Calculated properties

crystal & symmetry & functional & result \\
\hline
NaCl₃ (sodium trichloride) & Pm3̄n & DFT (r2SCAN) & states at the Fermi level per eV per atom of its element (Cl 3p) 0.47 \\
Li₂PdSb & F4̄3m & DFT (r2SCAN) & colour CIELAB (L*) 49; colour CIELAB (a*) 60; colour CIELAB (b*) -3; colour CIELAB (C*) 60 \\
CoNbTe₅ & Cmcm & r2SCAN+rVV10 & permittivity at 633 nm (ε1) 6.7; permittivity at 633 nm (ε2) 16 \\
Ag₂HgS₂Se₂Si & Fmm2 & DFT (r2SCAN) & mean Bader charge (Ag) 0.40 e; mean Bader charge (Hg) 0.54 e; mean Bader charge (Si) 2.43 e; mean Bader charge (Se) -0.82 e; mean Bader charge (S) -1.06 e \\
Cu₇Ga₅Zr & Imm2 & DFT (r2SCAN) & permittivity at 633 nm (ε1) -5.0; permittivity at 633 nm (ε2) 22 \\
C₄H₁₆N₂O₁₀ & P1̄ & r2SCAN+rVV10 shifted to the HSE06 gap & refractive index at long wavelengths 1.56; electronic permittivity 2.42; refractive index at 589 nm 1.57; birefringence at long wavelengths 0.131; birefringence at 589 nm 0.137; Abbe number 72 \\
AgGaSnS4 & I-4 & r2SCAN+rVV10 & hole mass (in the ab plane) 1.9 m_e; hole mass (along c) 2.6 m_e \\
AgAl₂Au₄Mg & R3̄m & DFT (r2SCAN) & resistivity times mean free path along worst axis 10.7 ×10⁻¹⁶ Ω m² \\
BeS₂Zn & Cm & hybrid DFT (HSE06) & calculated band gap 4.08 eV \\
Fe₂PPd & Cmcm & DFT (r2SCAN) & net magnetic moment 0.00 μB/atom \\
B₃H₁₂Pm & Fm3̄c & DFT (r2SCAN) & electron density of states mass 3.6 m_e; effective density of conduction states at 300 K 1.7e+20 per cm³; distance to the next conduction band 0.00 eV; hole mass 1.2 m_e; hole density of states mass 2.8 m_e; effective density of valence states at 300 K 1.2e+20 per cm³ \\
CaCl₈Na₂U & P2/m & r2SCAN+U & energy above hull 32 meV/atom; density 2.94 g/cm³ \\
Cd2PbSiAs4 & I-4 & r2SCAN+rVV10 & electron mass (in the ab plane) 0.020 m_e; electron mass (along c) 0.027 m_e \\
NbOI2Cl & C2 & r2SCAN+rVV10 & mean Bader charge (Nb) 2.33 e; mean Bader charge (O) -1.09 e; mean Bader charge (I) -0.32 e; mean Bader charge (Cl) -0.61 e \\
C₂ScSn₂Zr₃ & P3m1 & DFT (r2SCAN) & resistivity times mean free path along worst axis 33.1 ×10⁻¹⁶ Ω m² \\
NiPtZn₂ & Fm3̄m & DFT (r2SCAN) & interband ε2 (3 eV) 9.6; interband ε2 (5 eV) 7.1 \\
CrKS₃ & Immm & r2SCAN+rVV10 & volume 24.6 Å³/atom \\
BrCe₂S₅Sb & P2₁/c & DFT (r2SCAN) & energy above hull 7 meV/atom; cohesive energy 4.51 eV/atom; density 4.85 g/cm³; formation energy with spin-orbit coupling -1.553 eV/atom \\
CoLa₄Si & P1̄ & DFT (r2SCAN) & states at the Fermi level 0.78 per eV per atom \\
Ru₃Sc₂Zn & R3̄m & DFT (r2SCAN) & net magnetic moment 0.27 μB/atom \\
V2Se3 & C2/m & r2SCAN+rVV10 & mean electron effective mass 1.90 m_e \\
Nb₁₄PtRh & Cmmm & DFT (r2SCAN) & absorption of a small sphere in water (400 to 700 nm) 13 μm²/μm³; absorption of a small sphere in water (700 to 1350 nm) 2.9 μm²/μm³ \\
RbS₂V & C2/c & r2SCAN+rVV10 & formation energy -1.31 eV/atom \\
Cd₂Cs₂Po₂S & C2/m & r2SCAN+rVV10 & electrons per atom (filled shells, Cs 5p) 6.0; band centre from the valence band top (filled shells, Cs 5p) -8.25 eV; electrons per atom (filled shells, Cd 4d) 10; band centre from the valence band top (filled shells, Cd 4d) -8.22 eV; electrons per atom (filled shells, Po 6p) 5.1; band centre from the valence band top (filled shells, Po 6p) -1.40 eV \\
CaY5As6 & C2/m & r2SCAN+rVV10 & resistivity times mean free path along worst axis 37.6 ×10⁻¹⁶ Ω m² \\
Ca2CdSbP & Cmc21 & r2SCAN+rVV10 & hole mass (along a) 0.13 m_e; hole mass (along b) 0.41 m_e; hole mass (along c) 0.68 m_e \\
Pt3TeS8 & R-3m & r2SCAN+rVV10 & mean Bader basin volume (Pt) 15.9 Å³; mean Bader basin volume (Te) 18.7 Å³; mean Bader basin volume (S) 23.2 Å³ \\
Ba₂I₂O & Ibam & r2SCAN+rVV10 & mean Bader charge (Ba) 1.50 e; mean Bader charge (O) -1.43 e; mean Bader charge (I) -0.79 e \\
Cs₂TiF₆ (caesium hexafluorotitanate) & Fm3̄m & DFT (r2SCAN) & gap slope with pressure 16.2 meV/GPa; calculated gap slope with log volume -0.28 eV; calculated least direct gap slope with log volume -0.30 eV; hydrostatic bulk modulus 17.4 GPa \\
FeV₁₄W & Cmmm & DFT (r2SCAN) & field gradient Vzz (W) 11.4 ×10²¹ V/m²; field gradient's asymmetry (W) 0.22; field gradient Vzz (Fe) 0.57 ×10²¹ V/m²; field gradient's asymmetry (Fe) 0.60 \\
AlLu₃O₆ & Cmc2₁ & DFT (r2SCAN) & hole mass (along c) 0.84 m_e; hole mass (along b) 20 m_e; hole mass (along a) 22 m_e \\
CaPd₄Si₂ & P4₂/mnm & DFT (r2SCAN) & colour CIELAB (L*) 82; colour CIELAB (a*) 3; colour CIELAB (b*) 6; colour CIELAB (C*) 6 \\